Within r²SCAN, the (110) surface of tetragonal In2MgSr3 (P4/mmm, No. 123) (8.6 Å film) is found to have a mean distance to the closest neighbouring atom of 3.474 Å, a film thickness measured between the outermost atomic centers of 5.895 Å and a minimum interatomic distance of 3.430 Å.
Within vdW-DF3-opt1, a neutral missing C atom in trigonal W2VCN2 (P3m1, No. 156) (24-atom cell) is found to have a density of states within about 0.4 eV of the Fermi energy of 0.405 states/eV per atom.